| Compound | Symmetry | Theory | Absorption of a small sphere in water (400 to 700 nm) [μm²/μm³] | Absorption of a small sphere in water (700 to 1350 nm) [μm²/μm³] |
|---|---|---|---|---|
| Rh1 Sc2 Sn6 | Cmmm, no. 65 | DFT-r2SCAN | 13 | 5.2 |
| Ca2LaYS4 | P2/m | DFT-r2SCAN | 14 | 34 |
| Ga2 Pd4 Sc3 | C2/m, no. 12 | DFT-r2SCAN | 19 | 5.8 |
| Ba2 P1 Pt6 Sb1 | C2/m, no. 12 | DFT-r2SCAN | 19 | 6.1 |
| B5 Gd2 | P2₁/c, no. 14 | DFT-r2SCAN | 17 | 6.6 |
| C1 Ga2 N1 Nb4 | P3̄m1, no. 164 | DFT-r2SCAN | 11 | 4.2 |
| Ga1 Ir1 Ti4 | C2/m, no. 12 | DFT-r2SCAN | 12 | 3.5 |
| Rh5Zn4Al | P4/mmm | DFT-r2SCAN | 20 | 7.6 |
| B3 Ti1 V1 | Cmcm, no. 63 | DFT-r2SCAN | 13 | 4.6 |
| Au1 Cu1 O2 | P6₃/mmc, no. 194 | DFT-r2SCAN | 20 | 13 |
| Ag3 Au1 Mg3 Zn2 | P6̄2m, no. 189 | DFT-r2SCAN | 13 | 2.0 |
| Ag3 Au2 Zn1 | Cmmm, no. 65 | DFT-r2SCAN | 30 | 1.0 |
| Se4 Ti1 Zr1 | P2/m, no. 10 | r²SCAN+rVV10 | 15 | 3.4 |
| Mg1 Pd6 Pt1 | P4/mmm, no. 123 | DFT-r2SCAN | 17 | 3.4 |
| Bi2 O4 Pt1 | P4/ncc, no. 130 | DFT-r2SCAN | 4.8 | 4.7 |
| Y2Ni2Si | C2/c | DFT-r2SCAN | 19 | 5.3 |